{"compound": "Hf4Ta3Mo4Os", "space_group": "R3m", "method": "DFT (r2SCAN)", "magnetization M [Bohr magnetons per atom]": 0.0}